a shorted FeCAP made of (001)-oriented Pca21 Hf0.5Zr0.5O2 and (0001)-oriented, titanium-terminated TiB2 electrodes (8 cation planes in the ordered alloy film, lattice mismatch taken up by straining the AlB2-type TiB2, sharp-interface monodomain model, polarization relative to the cubic fluorite parent) was studied in LDA on r2SCAN+rVV10 geometries (remark: the same calculation in r2SCAN+rVV10 missed its lab check; a band edge is near the Fermi level in r2SCAN+rVV10, so carriers may spill into the film; electrons in the film probably pin an interface's barrier; includes any change in the interface's bonding), where its change in the electron barrier on polarization switching (pointing away from the electrode minus toward it) equals 0.53 eV.

An O atom (neighbours Ga at 1.82 Å (which has 4 O), Ga at 1.96 Å (5 O), In at 2.09 Å (5 O)) in amorphous In-Ga-Zn oxide (In:Ga:Zn = 4:2:3) (defect-free, quenched sample 5, 1 eV broadening, energy scale calibrated to ZnO's measured peak) was studied in r2SCAN with half a core hole (remark: not checked against measurements; a learned potential made the glass), where its peak cross-section of the O K-edge absorption (1st of 2 peaks) equals 1.23 Mb and its peak cross-section of the O K-edge absorption (2nd of 2 peaks) equals 0.93 Mb.

Within r²SCAN, tungsten substituting for aluminum at the (211) twin boundary in θ-CuAl2 (solute coverage of one atom per 0.74 nm²) (remark: not checked against measurements) is found to have a Rice-Wang change in the work of separation per solute atom (negative if embrittling) (solute left where the cleavage finds it) of 1.81 eV, a change in the work of separation per area (solute left where the cleavage finds it) of 0.39 J/m² and a free-surface segregation energy from a substitutional site in bulk CuAl2 (negative if bound) (solute left where the cleavage finds it) of 0.99 eV.

Cr on Al's site in wurtzite AlN (P63mc) (neutral, 3 unpaired electrons, 1e20 defects/cm³) was studied in PBEsol (partly with r2SCAN force constants) + T-matrix and Boltzmann transport (remark: the same calculation in r2SCAN missed its lab check; leaves out scattering by the defect's spin or reorientation; from a small supercell, whose images affect the defect strongly; the force constants are rough; sensitive to a small gap between the defect's levels), where its mean phonon-defect scattering rate from the mass change alone (2 THz) equals 0.13 ns⁻¹, its mean phonon-defect scattering rate from the mass change alone (3 THz) equals 0.77 ns⁻¹, its mean phonon-defect scattering rate from the mass change alone (4 THz) equals 3.3 ns⁻¹, its mean phonon-defect scattering rate from the mass change alone (6 THz) equals 48 ns⁻¹, its mean phonon-defect scattering rate from the mass change alone (8 THz) equals 42 ns⁻¹ and its mean phonon-defect scattering rate from the mass change alone (12 THz) equals 33 ns⁻¹.

Sn(NMe2)4 adsorbed on bare GaN(10-10) (molecular adsorbate, areal density 1.01 nm⁻²) was studied in r2SCAN+rVV10, where its deformation energy of the surface equals 0.87 eV, its deformation energy of the adsorbate equals 2.47 eV, its interaction energy of the deformed adsorbate and surface equals -8.09 eV and its nonlocal dispersion term of the adsorption energy equals -1.10 eV.

An O atom (neighbours Ga at 1.84 Å (which has 3 O), Zn at 1.86 Å (3 O), Zn at 1.93 Å (4 O); 2.34 Å from the defect) at an O vacancy (charge 0; the missing O was bonded to 2 Ga and 1 Zn; nearest metals Ga at 1.5 Å, Ga at 1.6 Å, Zn at 2.4 Å, Zn at 3.1 Å and Ga at 3.2 Å) in non-crystalline Ga-Zn oxide of metal composition Ga:Zn = 2:1 was studied in LAK on r2SCAN geometries (remark: such values missed their lab check; a learned potential made the glass), where its quadrupole coupling C_Q of ¹⁷O equals 4.11 MHz and its field-gradient asymmetry η equals 0.53.

The Ge_{Al}–Zr_{Al} complex in alpha-Al2O3 (#167) (charge +1, spin 1/2, about C3 symmetry, nucleus: Zr with 6 O at 2.04 to 2.08 Å, part of the defect, 2.74 Å from the atom with the most spin) was studied in PBEsol on HSE06 geometries (remark: this charge is never the stable one; the isotropic part is numerically unsure by about 3 MHz; the isotropic part lacks core polarization), where its isotropic ⁹¹Zr hyperfine coupling a equals 10.7 MHz.

The reaction Si-O + NH3 → Si-NH2 + H-O of one molecule with one Si-O bond in densified amorphous SiO2 (at one 1.62 Å bond picked as typical, with the attacked Si bonded to 4 O, and the leaving O to 2 Si at an angle of 137° to the bond) was studied in transition-state theory on r2SCAN+rVV10 (remark: not checked against measurements; the glass is a bond-switching model; other bonds change too; includes the molecule's move from another atom, where it may react more easily; the attacked bond doesn't fully break; no tunnelling or back reaction), where its log10 of the prefactor in s⁻¹ (including the zero-point term, 25 °C) equals 15.9, its log10 of the rate constant in s⁻¹ (once the molecule is beside the bond, 400 °C) equals -3.2, its log10 of the prefactor in s⁻¹ (including the zero-point term, 400 °C) equals 14.4, its log10 of the rate constant in s⁻¹ (once the molecule is beside the bond, 900 °C) equals 3.9 and its log10 of the prefactor in s⁻¹ (including the zero-point term, 900 °C) equals 14.0.

Within r2SCAN ΔSCF on r2SCAN+rVV10 geometries, an F atom (bonded to W; F-W 1.84 Å; one of 2 alike) of intact adsorbed WF6 on bare W(110) surface (at a coverage of 0.88/nm²) (remark: not checked against measurements; at best metastable, as a reacted form is lower) is found to have a core-level F 1s binding-energy shift (relative to F bonded to W in gaseous WF6, after adding the adsorbate-free surface's work function) of -3.77 eV, an initial-state part of the F 1s shift (relative to F bonded to W in gaseous WF6, after adding the adsorbate-free surface's work function) of -0.91 eV and a final-state (screening) part of the F 1s shift (relative to F bonded to W in gaseous WF6, after adding the adsorbate-free surface's work function) of -2.86 eV.

Within HSE06-D3(BJ)//r2SCAN+rVV10, the reaction Ge2H6(g) → GeH3* + GeH3* (dissociative adsorption) at the two atoms of one dimer (bare Si and bare Si) on otherwise H-covered Si0.25Ge0.75(001)-2×1, strained to the lattice of Si (−3.0%) (2.36 nm² cell) (remark: r2SCAN+rVV10 missed its lab check on barriers; a lower path may exist; one random arrangement of the alloy) is found to have an activation barrier (from the adsorbed state) of 0.55 eV, a transition-state energy (relative to the separated reactants) of -0.21 eV, a reverse barrier of 2.65 eV and an overall barrier (largest rise from any state to a later one) of 0.55 eV.

An In atom (bonded to 5 O and 1 H; to 6 O without the defect; 2.04 Å from the defect) at an O vacancy holding one H (charge +1; as H on metal; the missing O was bonded to 2 In and 2 Zn; nearest metals Zn at 2.0 Å, In at 2.2 Å, Zn at 2.3 Å, In at 2.4 Å and In at 2.8 Å) in non-crystalline In-Zn oxide of metal composition In:Zn = 1:5 was studied in LAK on r2SCAN geometries (remark: such values missed their lab check, which had only other elements; a learned potential made the glass), where its quadrupole coupling C_Q of ¹¹⁵In equals -126 MHz.

Within rev-vdW-DF2, the dissociation of adsorbed HCOOH into adsorbed CHOH and O on Ir(111) with 1.9 preadsorbed Cp ligands per nm² (in-plane cell area 1.61 nm²) (remark: this method missed its lab check on clean surfaces' barriers; the layer has a lower arrangement that the search missed; the clean surface's cell may differ in width) is found to have an energy of the transition state less that on the clean surface, both relative to the gas of 0.01 eV.

Within r2SCAN on HSE06 geometries, the F_{O}–N_{O} complex in tetragonal ZrSiO4 (#141) (charge -1, spin 1/2, about Cs symmetry, nucleus: O with 1 Si at 1.61 Å and 2 Zr at 2.19 to 2.21 Å, 2.21 Å from the atom with the most spin, mean of 2 alike) (remark: this charge is never the stable one; the sign means little, as η is near 1) is found to have a quadrupole coupling eQVzz/h of ¹⁷O of -2.53 MHz.

Within ωB97M-V//ωB97X-D3(BJ), gaseous TiF4(NCMe) (name: (acetonitrile)tetrafluorotitanium) (remark: not checked against measurements; unsure, as CCSD(T) disagrees) is found to have a vertical ionization energy of 13.26 eV.

Within GGA-PBEsol, Si/Ce-codoped ZrO2 in the antipolar Pbca phase, 3.12 cation% Si and 3.12 cation% Ce (fully relaxed, single Zr30SiCeO64 SQS) (remark: not checked against measurements) is found to have an energy relative to the polar Pca21 phase of 4.8 meV per formula unit.

Within PBE0-D3(BJ)/SMD//B3LYP-D4 with no outer waters, the aqueous conversion of [Zn(C2H8N2)3]²⁺ (octahedral, singlet, ligand bound by 6 amine N) to [Zn(C2H8N2)3(H2O)]²⁺ (octahedral, singlet, ligand bound by 5 amine N) (balanced by liquid water; ligand, in any protonation state: ethylenediamine) (remark: not checked against measurements) is found to have a standard Gibbs energy change at 25 °C of 28.2 kJ/mol.

An O atom (bonded to 1 Ga and 2 Zn; 3.27 Å from the defect) at an O vacancy (charge 0; the missing O was bonded to 2 Ga and 1 Zn; nearest metals Zn at 1.4 Å, Ga at 1.7 Å, Ga at 3.0 Å, Ga at 3.1 Å and Ga at 3.4 Å) in amorphous Ga-Zn oxide (Ga:Zn = 1:1) was studied in r²SCAN (remark: such values missed their lab check; a learned potential made the glass), where its quadrupole coupling C_Q of ¹⁷O equals 4.93 MHz and its field-gradient asymmetry η equals 0.57.

Within PBEsol on rescaled r2SCAN geometries, an isolated 0.62 nm thick (010) slab of orthorhombic TiSi2 (#70) (a < b < c setting, 9 layers of atoms, top and bottom cleaved 0.72 Å beyond the next Ti layer to expose Si, top covered with an ordered array of 4.9 O adatoms per nm²) is found to have a density of states at the Fermi level (per atom of the conductor) of 0.386 states/(eV atom).

Within LAK on r2SCAN geometries, an O atom (bonded to 3 Ga; 3.49 Å from the defect) at interstitial H (charge +1; as a hydroxyl; nearest metals Ga at 2.4 Å, Ga at 2.5 Å, Ga at 2.8 Å, Ga at 3.0 Å and Ga at 3.1 Å) in amorphous Ga2O3 (remark: such values missed their lab check; a learned potential made the glass; includes a lasting rearrangement of the glass) is found to have a quadrupole coupling C_Q of ¹⁷O of 4.29 MHz.

Pca21 HfO2 with N replacing 3.12% of the anions and H replacing 3.12% of the anions (Hf32O60N2H2 supercell, zero stress) was studied in r2SCAN+rVV10, where its mean Bader charge of Hf equals 2.71 e, its mean Bader charge of O equals -1.37 e, its mean Bader charge of N equals -1.70 e and its mean Bader charge of H equals -0.66 e.

Within DD-PBE0, low-density amorphous InGaZnO4 (mass density 5.53 g/cm³) containing an O_i defect (at a site where it rests at charge 0 as a peroxide ion, with O bonded to Zn at 2.00 Å, In at 2.16 Å, and O bonded to Zn at 2.06 Å, Zn at 2.11 Å, In at 2.28 Å, Fermi level at the conduction band minimum, against ½O2) (remark: a learned potential made the glass; not checked against measurements, and a related check on crystals missed; a single hole may be bound too weakly; one site in one model) is found to have a formation energy (charge -1) of -0.19 eV.

Within rev-vdW-DF2, the band of the Hf-O stretch of O bonded to Hf and Mo (mixed with the antisymmetric Hf-O stretch of O bonded to three Hf and Mo; Mo-O stretch of O bonded to three Hf and Mo; one mode per cell) at the reacting site before the step O-MoO2Cl* + H2O → O-MoO2(OH)* + HCl (earlier: MoO2Cl2 binds at O-H and loses Cl as HCl) on hydroxylated (-111) surface of monoclinic HfO2 with 2.3 terminal OH/nm² and 2.3 bridging OH/nm² (in-plane cell area of 1.3 nm²) (remark: not checked against measurements; less sure, as it couples to atoms that were held) is found to have an infrared intensity (per cell, field normal to the surface) of 15 km/mol.

the nitrogen-vacancy–hydrogen complex near the interface of HfO2-capped GaN(0001) (HfO2/GaN interface 1, gallium-polar (0001) orientation of the GaN, 1.5 Å into the GaN) was studied in r²SCAN (remark: one site in one model; one charge is only metastable; the passivant doesn't stay bonded at the defect; includes a wider rearrangement of the stack; its depth differs with its charge; the same calculation in HSE06 missed its lab check), where its transition level above valence band of GaN (+2/+1) equals 2.87 eV.

the bond-breaking step that turns adsorbed AlCl3F into adsorbed AlCl3 plus fluorine adatom on Al/Ru-terminated RuAl(110) was studied in harmonic transition-state theory on RPBE//rev-vdW-DF2 (remark: DFT didn't follow the whole path), where its log10 of the forward rate constant in s⁻¹ (200 °C) equals 3.7, its log10 of the forward rate constant in s⁻¹ (300 °C) equals 5.4, its log10 of the forward rate constant in s⁻¹ (400 °C) equals 6.5 and its log10 of the backward rate constant in s⁻¹ (300 °C, per site at unit coverages) equals 8.1.

Within r2SCAN molecular dynamics, the recoil ejection of O from the surface of clean Al(100) + 3.1 O/nm² (one trajectory with 10.07 eV imparted along the outward normal to the topmost atom, O, held to the surface by 3 O-Al bonds, 1.27 nm² surface cell at 0 K) is found to have a force pulling the O back (at 4.98 fs) of 4.09 eV/Å, a force pulling the O back (at 10.54 fs) of 5.22 eV/Å, a force pulling the O back (at 16.14 fs) of 3.84 eV/Å, a force pulling the O back (at 24.48 fs) of 1.81 eV/Å, a force pulling the O back (at 34.44 fs) of 1.25 eV/Å and a force pulling the O back (at 44.01 fs) of 0.87 eV/Å.

A C atom (bonded to 3 H and Pt; C-Pt 2.12 Å) of intact adsorbed Pt(MeCp)Me3 on Ru(0001), with a quarter layer of O in hcp hollows (2×2) (coverage 0.99 per nm²) was studied in r2SCAN ΔSCF on r2SCAN+rVV10 geometries (remark: its lab check passed, but had no case like this; partly dissociated, with a bond stretched by over 18%), where its core-level C 1s binding energy (from the Fermi level, calibrated to one measured line) equals 283.05 eV.

Hf0.75Zr0.25O2 in the orthorhombic Pbcn structure with 3.12% Ca on the cation sublattice and 1.56% charge-compensating vacancies on the O sublattice (fully relaxed, single Hf23Zr8CaO63 SQS) was studied in GGA-PBEsol (remark: not checked against measurements), where its shortest edge of the pseudocubic cell equals 4.952 Å, its middle edge of the pseudocubic cell equals 5.199 Å and its longest edge of the pseudocubic cell equals 5.666 Å.

Within rev-vdW-DF2, an ordered monolayer of the carboxylic acid C19H38O2 (R-COOH → RCOO* + ½ H2, R = octadecyl) on bare Co(0001) (5.44 molecules per nm², 2 per cell) (remark: this kind of calculation missed its lab check; such changes were mostly too negative) is found to have a change in work function on coating of -1.58 eV.

the gas-phase dissociation TeCl(OtBu)⁻ → Te(OtBu)⁻ + Cl was studied in ωB97M-V//ωB97X-D3(BJ) (remark: not checked against measurements), where its dissociation energy at 0 K equals 2.84 eV.

Within r²SCAN, an O atom (bonded to 4 In; 3.02 Å from the defect) at an O vacancy (charge +2; the missing O was bonded to 4 In; nearest metals In at 2.1 Å, In at 2.2 Å, In at 2.4 Å, In at 2.6 Å and In at 3.5 Å) in non-crystalline In-Ga oxide of metal composition In:Ga = 3:1 (remark: such values missed their lab check; a learned potential made the glass; the structure isn't a minimum in HSE06) is found to have a quadrupole coupling C_Q of ¹⁷O of -1.89 MHz and a field-gradient asymmetry η of 0.59.

Tl on Si's site at the Lomer edge dislocation in Si (Fd-3m) (Burgers vector 1/2⟨110⟩, line along ⟨110⟩, glide plane (001), core structure: 5/7 ring, one defect per 15.4 Å of line) was studied in r²SCAN (remark: the crystal between the cell's cores is strongly sheared), where its distance from Tl to its nearest atom (at the core, charge -1) equals 2.63 Å, its Löwdin charge of Tl (at the core, charge -1) equals -0.18 e, its distance of its best site from the core's centre (charge -1) equals 3.0 Å and its excess Voronoi volume of its best site in the clean core (charge -1) equals 20.7 %.

Within HSE, a Si_{La} center in A-type La2O3 (spin-polarized, total moment 0 μB at charge state +1 and 1 μB at charge state 0) (remark: one charge is never the lowest (negative U); depends on the cell's size; such values missed their lab check) is found to have a relaxation energy (charge +1, from the geometry of charge 0) of 1.07 eV, a Huang Rhys factor (charge +1, from the geometry of charge 0) of 36, an effective phonon energy (charge +1, along the +1/0 configuration coordinate) of 25 meV and an effective phonon energy (charge 0, along the +1/0 configuration coordinate) of 24 meV.